DFT results

SiH2Cl2 on Co/Si-terminated CoSi(100) with preadsorbed acac (2.6 nm⁻²) (1.56 nm² cell, acac: acetylacetonate) was studied in rev-vdW-DF2 (remark: this method missed its lab check on clean surfaces; it may split as it lands), where its adsorption energy E_ads (negative = bound) equals -0.52 eV.

Within optB88-vdW//rev-vdW-DF2, adsorbed MoBr4 on the Si-terminated (110) surface of Mo3Si at a preadsorbed Si coverage of 8.9 atoms nm⁻² (lateral cell area: 1.35 nm²) (remark: the same calculation in rev-vdW-DF2 missed its lab check on clean surfaces; an adsorbed state may be short-lived) is found to have an adsorption energy E_ads (negative = bound) of -2.40 eV.

Cu(hfac)2 adsorbed on Al-terminated θ-CuAl2(001) precovered with 10.9 H per nm² (1.83 nm² cell, hfac: hexafluoroacetylacetonate) was studied in RPBE//rev-vdW-DF2 (remark: the same calculation in rev-vdW-DF2 missed its lab check on clean surfaces; the surface itself rearranges; the layer rearranges into a higher form than its reference, and a lower one may exist; it may split as it lands), where its adsorption energy E_ads (negative = bound) equals -1.01 eV and its coverage-induced change in adsorption energy from the clean surface (positive if weaker) equals 2.27 eV.

Within rev-vdW-DF2, MeOH adsorbed on TiN(111), with a full layer of F in the places of the next N (not dissociated, surface concentration 1.08E14 cm-2) (remark: not checked against measurements; an idealized termination) is found to have an adsorption energy (negative if bound) of -0.18 eV.

BCl3 on the bare (11-20) face of 4H-SiC (not dissociated, surface concentration 0.93E14 cm-2) was studied in RPBE-D3//r2SCAN+rVV10 (remark: the same calculation in r2SCAN+rVV10 missed its lab check; at best metastable, as a reacted form is lower in r2SCAN+rVV10), where its adsorption energy (negative if bound) equals -2.89 eV.

ring adsorbate cyclo[CH(SiI3)CHCHCHCH] on MoSi2(110), tetragonal, Mo/Si-terminated was studied in r2SCAN+rVV10//rev-vdW-DF2 (remark: the same calculation in rev-vdW-DF2 missed its lab check; some starts fell apart, so it may be short-lived), where its adsorption energy E_ads (negative = bound) equals -2.89 eV and its energy of formation from HI(g), SiH4(g), CH4(g) and H2(g) equals 1.60 eV.

Within HSE06-D3//r2SCAN+rVV10, CO adsorbate on Ge(110) with a complete Ge–H termination layer (not dissociated, surface concentration 0.74E14 cm-2) (remark: not checked against measurements) is found to have an adsorption energy (negative if bound) of -0.13 eV.

Within RPBE//rev-vdW-DF2, SiH4 adsorbed on N(CH3)2-precovered Mo(321) with 3.6 N(CH3)2 per nm² (lateral cell area: 1.11 nm²) (remark: the same calculation in rev-vdW-DF2 missed its lab check on clean surfaces; an adsorbed state may be short-lived; only a state on top of the layer, and a chemisorbed one may have been missed; it may split as it lands) is found to have an adsorption energy E_ads (negative = bound) of 0.17 eV.

AlH(CH3)2 on Al/Co-terminated CoAl(110) with 6.6 preadsorbed Cl atoms/nm² (lateral cell area: 0.91 nm²) was studied in RPBE//rev-vdW-DF2 (remark: the same calculation in rev-vdW-DF2 missed its lab check on clean surfaces), where its adsorption energy E_ads (negative = bound) equals -0.90 eV.

Within optB88-vdW//rev-vdW-DF2, adsorbed N2 on Ir(100) (remark: the same calculation in rev-vdW-DF2 missed its lab check) is found to have an adsorption energy E_ads (negative = bound) of -0.68 eV and a formation energy referenced to gas-phase NH3 and H2 of 0.87 eV.

SiCl4 adsorbed on Si-terminated CoSi2(111) precovered with 9.0 Cl per nm² (lateral cell area: 1.12 nm²) was studied in r2SCAN+rVV10//rev-vdW-DF2 (remark: the same calculation in rev-vdW-DF2 missed its lab check on clean surfaces; the surface itself rearranges; may include a further rebuilding of the surface), where its adsorption energy E_ads (negative = bound) equals -0.36 eV and its coverage-induced change in adsorption energy from the clean surface (positive if weaker) equals 0.06 eV.

Within ωB97M-V//r2SCAN+rVV10, CoCp(CO)2 adsorbed on a free monolayer of WSe2 (not dissociated, surface concentration 0.66E14 cm-2) (remark: not checked against measurements) is found to have an adsorption energy (negative if bound) of -0.60 eV.

Within HSE06-D3//r2SCAN+rVV10, acetic acid adsorbed on α-quartz SiO2(0001) with 9.7 F per nm² (not dissociated, surface concentration 0.70E14 cm-2) (remark: not checked against measurements) is found to have an adsorption energy (negative if bound) of -0.37 eV.

SiH3Cl adsorbed on silicon-terminated IrSi(011) (lattice axes b < a < c) with a precoverage of 19.1 Ir per nm² (lateral cell area: 1.57 nm²) was studied in RPBE//rev-vdW-DF2 (remark: the same calculation in rev-vdW-DF2 missed its lab check on clean surfaces; it may split as it lands), where its adsorption energy E_ads (negative = bound) equals 0.03 eV.

atomic I adsorbed on Ru/Si-terminated CsCl-type RuSi(110) precovered with 6.2 CO per nm² (lateral cell area: 0.97 nm²) was studied in rev-vdW-DF2 (remark: this method missed its lab check on clean surfaces), where its adsorption energy E_ads (negative = bound) equals -2.61 eV and its coverage-induced change in adsorption energy from the clean surface (positive if weaker) equals 0.12 eV.

acetylacetone (enol) adsorbed on zinc-blende ZnS(110), with one H2S for each top Zn, a third of them split into SH and H (coverage 0.82 per nm², intact) was studied in HSE06-D3//r2SCAN+rVV10 (remark: not checked against measurements), where its adsorption energy (negative if bound) equals -0.63 eV.

Within rev-vdW-DF2, adsorbed AlHF2 on Pt(111) (remark: this method missed its lab check) is found to have an adsorption energy E_ads (negative = bound) of -0.90 eV and a formation energy relative to Al(s), HF(g) and H2(g) of -3.11 eV.

aniline adsorbed on bare diamond(100), with symmetric dimers (2×1) (not dissociated, surface concentration 0.99E14 cm-2) was studied in rev-vdW-DF2//r2SCAN+rVV10 (remark: the same calculation in r2SCAN+rVV10 missed its lab check), where its adsorption energy (negative if bound) equals -5.59 eV.

Within ωB97M-V//r2SCAN+rVV10, SiH2Cl2 adsorbed on fluorinated rutile GeO2(110), with 5.6 terminal F and 5.6 bridging F per nm² (coverage 0.93 per nm², intact) (remark: not checked against measurements; depends on the slab's thickness; at best metastable, as a reacted form is lower in r2SCAN+rVV10) is found to have an adsorption energy (negative if bound) of -0.38 eV.

Ta(NMe2)5 adsorbed on bare GaN(10-10) (not dissociated, surface concentration 0.55E14 cm-2) was studied in r2SCAN+rVV10 (remark: not checked against measurements; at best metastable, as a reacted form is lower in r2SCAN+rVV10), where its adsorption energy (negative if bound) equals -2.49 eV.

AlI3 on the N(CH3)2-modified Al3Ti(110) slab (aluminum termination, initial N(CH3)2 surface density 3.6 per nm²) (lateral cell area: 1.4 nm²) was studied in RPBE//rev-vdW-DF2 (remark: the same calculation in rev-vdW-DF2 missed its lab check on clean surfaces; the layer rearranges into a higher form than its reference, and a lower one may exist), where its adsorption energy E_ads (negative = bound) equals 0.72 eV.

Within RPBE//rev-vdW-DF2, adsorbed CH4 on Rh(100) (remark: the same calculation in rev-vdW-DF2 missed its lab check) is found to have an adsorption energy E_ads (negative = bound) of 0.13 eV.

Ni(CO)4 adsorbed on Ni/Si-terminated NiSi(111) precovered with 5.2 Cl per nm² (1.16 nm² cell) was studied in optB88-vdW//rev-vdW-DF2 (remark: the same calculation in rev-vdW-DF2 missed its lab check on clean surfaces; an adsorbed state may be short-lived), where its adsorption energy E_ads (negative = bound) equals -0.52 eV.

adsorbed HCHO on chd-precovered (1.9 nm⁻²) Ru(0001) (1.59 nm² cell, chd: 1,3-cyclohexadiene) was studied in r2SCAN+rVV10//rev-vdW-DF2 (remark: the same calculation in rev-vdW-DF2 missed its lab check on clean surfaces), where its adsorption energy E_ads (negative = bound) equals -1.56 eV.